Calculations on CaS(100) (Fm-3m) on GdScO3(001) (Pnma) with r2SCAN+rVV10 with HSE06 band edges (remark: 4f levels left out) yield a valence band offset (CaS relative to GdScO3) of 0.73 eV and a conduction band offset (CaS relative to GdScO3) of -2.15 eV.